Measurements on Mg2Sn (Fm-3m) find a melting point of 795 °C. With DFT (r2SCAN), we obtain for cubic Mg2Sn a melting point of 1138 K.